Q: What does r²SCAN+U give for orthorhombic LiFeRuO₄ (Imma)?
A: The density is 5.09 g/cm³ and the decomposition energy (negative if stable) is 57 meV per atom.

Task: estimate the r2SCAN meta-GGA result for tetragonal Zr₃CoZn₂ (P4/mmm) (non-spin-polarized).
Answer: density 7.34 g/cm³, atomization energy per atom 4.36 eV/atom and DOS at the Fermi level 0.48 per eV per atom

Q: What does r²SCAN+U give for orthorhombic LiCr₁₅O₁₆ (Pmmm)?
A: The density is 4.65 g/cm³ and the decomposition energy (negative if stable) is 142 meV per atom.

Task: estimate the r2SCAN meta-GGA result for PdPtCu2 (Fm-3m).
Answer: density 13.37 g/cm³, decomposition energy (negative if stable) 20 meV per atom, atomization energy per atom 4.53 eV/atom and DOS at the Fermi level 0.96 per eV per atom

Q: What does r2SCAN meta-GGA give for hexagonal HfTaN₂ (P6₃/mmc)?
A: The density is 14.56 g/cm³, the decomposition energy (negative if stable) is 171 meV per atom, the atomization energy per atom is 7.44 eV/atom and the DOS at the Fermi level is 0.45 per eV per atom.

Task: estimate the r2SCAN meta-GGA result for Ruddlesden-Popper SrLa2Al2O7 (I4/mmm).
Answer: density 6.10 g/cm³, decomposition energy (negative if stable) 5 meV per atom and atomization energy per atom 6.57 eV/atom

Task: estimate the r2SCAN meta-GGA result for La4Mn2Si2H7 (P4mm).
Answer: density 5.30 g/cm³, decomposition energy (negative if stable) 9 meV per atom, atomization energy per atom 3.89 eV/atom and DOS at the Fermi level 0.23 per eV per atom

Q: What does r2SCAN meta-GGA give for Fe2Si (P-3m1)?
A: The density is 7.30 g/cm³ and the DOS at the Fermi level is 0.33 per eV per atom.
Experimentally, Fe2Si (phase not stated) has a density of 7 g/cm³.

Task: estimate the r²SCAN+rVV10 result for orthorhombic Cs₂MoSe₄ (Pnma).
Answer: density 4.49 g/cm³, decomposition energy (negative if stable) -38 meV per atom and atomization energy per atom 3.66 eV/atom

Q: What does r²SCAN+rVV10 give for trigonal Cs₂LiIrCl₆ (P3̄m1)?
A: The density is 4.31 g/cm³, the decomposition energy (negative if stable) is -44 meV per atom and the atomization energy per atom is 3.62 eV/atom.

Q: What does r2SCAN meta-GGA give for triclinic AgMgF₅ (P1̄)?
A: The density is 4.04 g/cm³, the decomposition energy (negative if stable) is 21 meV per atom and the atomization energy per atom is 3.57 eV/atom.

Task: estimate the r²SCAN+U result for monoclinic V₂Tc₂O₉ (C2/m).
Answer: density 4.22 g/cm³ and decomposition energy (negative if stable) 43 meV per atom

Q: What does r2SCAN meta-GGA give for LiGdO2 (P21/c)?
A: The density is 5.99 g/cm³ and the atomization energy per atom is 5.88 eV/atom.

Q: What does r2SCAN meta-GGA give for antifluorite Rb₂O?
A: The density is 4.04 g/cm³, the decomposition energy (negative if stable) is -129 meV per atom and the atomization energy per atom is 2.50 eV/atom.
In experiments on it, the density is 4 g/cm³ (cubic, 298 K) and the cohesive energy is 2.57 eV per atom.

Task: estimate the r2SCAN meta-GGA result for ZrGeO4 (I41/a).
Answer: density 6.02 g/cm³, decomposition energy (negative if stable) -15 meV per atom and atomization energy per atom 6.29 eV/atom

Task: estimate the r2SCAN meta-GGA result for Co5Pd (P-3m1).
Answer: density 9.55 g/cm³, decomposition energy (negative if stable) 80 meV per atom, atomization energy per atom 4.55 eV/atom and DOS at the Fermi level 0.75 per eV per atom

Q: What does r2SCAN meta-GGA give for orthorhombic ScFe₂ (Imma)?
A: The density is 5.57 g/cm³, the decomposition energy (negative if stable) is 205 meV per atom, the atomization energy per atom is 4.41 eV/atom and the DOS at the Fermi level is 0.58 per eV per atom.

Task: estimate the r2SCAN meta-GGA result for cubic LiCu₂Al (Fm3̄m).
Answer: density 5.39 g/cm³, decomposition energy (negative if stable) -13 meV per atom, atomization energy per atom 3.45 eV/atom and DOS at the Fermi level 0.27 per eV per atom

Task: estimate the GGA-PBE result for hexagonal Re₄Ir₅Zn (P6̄m2).
Answer: density 20.21 g/cm³, decomposition energy (negative if stable) -7 meV per atom, atomization energy per atom 7.11 eV/atom and DOS at the Fermi level 0.77 per eV per atom

Q: What does GGA-PBE give for hexagonal K₂Ca₃Bi₃ (P6₃/mcm)?
A: The density is 4.66 g/cm³, the decomposition energy (negative if stable) is 115 meV per atom, the atomization energy per atom is 2.50 eV/atom and the DOS at the Fermi level is 0.96 per eV per atom.

Task: estimate the r2SCAN meta-GGA result for trigonal Ta₄Ga₃C₃ (P3̄m1).
Answer: density 11.64 g/cm³, atomization energy per atom 6.78 eV/atom and DOS at the Fermi level 0.44 per eV per atom

Q: What does r2SCAN meta-GGA give for monoclinic Sr₂Mn₉Sn₈ (Cm)?
A: The density is 6.67 g/cm³, the decomposition energy (negative if stable) is 70 meV per atom, the atomization energy per atom is 3.25 eV/atom and the DOS at the Fermi level is 0.43 per eV per atom.

Task: estimate the GGA-PBE result for 2H delafossite AuAlO₂.
Answer: density 9.26 g/cm³, decomposition energy (negative if stable) 20 meV per atom and atomization energy per atom 5.04 eV/atom

Task: estimate the r²SCAN+rVV10 result for monoclinic NiCrO₃ (P2₁/c).
Answer: density 5.69 g/cm³, decomposition energy (negative if stable) 21 meV per atom, atomization energy per atom 5.25 eV/atom and DOS at the Fermi level 0.21 per eV per atom

Q: What does r2SCAN meta-GGA give for MgPt2Bi2 (I4/mmm)?
A: The density is 12.86 g/cm³, the decomposition energy (negative if stable) is 153 meV per atom, the atomization energy per atom is 3.90 eV/atom and the DOS at the Fermi level is 0.45 per eV per atom.

Q: What does r2SCAN meta-GGA give for monoclinic Os₂SbAsTe₂ (P2₁)?
A: The density is 10.77 g/cm³, the decomposition energy (negative if stable) is 38 meV per atom and the atomization energy per atom is 4.53 eV/atom.

Q: What does r2SCAN meta-GGA give for Li2CuW2O8 (P-1)?
A: The density is 6.85 g/cm³, the decomposition energy (negative if stable) is -7 meV per atom and the atomization energy per atom is 5.66 eV/atom.

Task: estimate the r²SCAN+D4 result for trigonal PoO₂ (P3̄m1).
Answer: density 8.37 g/cm³ and decomposition energy (negative if stable) 369 meV per atom
When PoO2 (cubic, Fm-3m) is measured, the density is 8.9 g/cm³ (298 K).

Q: What does r²SCAN+rVV10 give for orthorhombic Pb₂HgCl₆ (Pmc2₁)?
A: The density is 6.37 g/cm³, the decomposition energy (negative if stable) is 69 meV per atom and the atomization energy per atom is 2.84 eV/atom.

Q: What does r2SCAN meta-GGA give for orthorhombic YFe₃Co₂ (Imm2)?
A: The density is 7.33 g/cm³, the decomposition energy (negative if stable) is 134 meV per atom, the atomization energy per atom is 4.62 eV/atom and the DOS at the Fermi level is 0.49 per eV per atom.

Q: What does r²SCAN+rVV10 give for monoclinic Cs₂ThO₃ (C2/m)?
A: The density is 6.86 g/cm³, the decomposition energy (negative if stable) is -6 meV per atom and the atomization energy per atom is 5.48 eV/atom.
Measurements on Cs2ThO3 (cubic) find a density of 6.349 g/cm³ (theoretical (X-ray) density).

Task: estimate the r²SCAN+rVV10 result for Pb3(PF6)F5 (C2/m).
Answer: density 6.92 g/cm³, decomposition energy (negative if stable) 12 meV per atom and atomization energy per atom 4.23 eV/atom